First-principles data

compound  space group  theory  result
Ag₂BPt₆  Fm3̄m, No. 225  r2SCAN meta-GGA  enthalpy of formation -0.13 eV/atom
Sn4AsSbBr2  P2/m  OFR2  volume 29.2 Å³/atom
AuNb₄  I4/m, No. 87  MACE-MPA-0 (machine-learned potential)  enthalpy of formation -0.03 eV/atom
AgInO₈Te₂  C2/m, No. 12  r2SCAN meta-GGA  volume 16.0 Å³/atom